Task: estimate the HSE06 result for a neutral silicon vacancy defect (8-fold site) in Zr5Si4 [No. 193] (cell size N_atoms = 36).
Answer: near-Fermi-level density of states (DOS, window half-width ≈ 0.4 eV) 0.408 states/eV per atom

Q: What does PBEsol give for Ba3Sr2Ca [Pm]?
A: The near-Fermi-level density of states (DOS, window half-width ≈ 0.4 eV) is 1.566 states/eV per atom, the G_Hill is 5.79 GPa, the modulus of elasticity (Hill average) is 14.68 GPa, the maximum zone-centre vibrational frequency of the computational cell is 105.2 cm-1, the enthalpy of mixing ΔH_mix from the P-62m end members Ba5Ca and Sr5Ca is 2.278 meV per atom and the Poisson's ratio (Voigt–Reuss–Hill average) is 0.267.

Q: What does MS-PBEl give for substitutional gold on the platinum site (next to 8 Al, 2 Cu and 1 Pt) in Al6CuNiPt2 [No. 8] (1 in every 6 substituted)?
A: The near-Fermi-level density of states (DOS, window half-width ≈ 0.4 eV) is 0.203 states/eV per atom.

Task: estimate the HSE06 result for substitutional tin on the gallium site in AlGaZr4 [No. 124] (1 in every 4 substituted).
Answer: near-Fermi-level density of states (DOS, window half-width ≈ 0.4 eV) 0.780 states/eV per atom